Calculated properties

formula & space group & method & shear modulus [GPa] & Young's modulus [GPa] & measured \\
\hline
Si2 Zr1 & #70 & r2SCAN & 103 & 245 & Si2 Zr1 (Cmcm): Young's modulus = 262.82 GPa (293 K) \\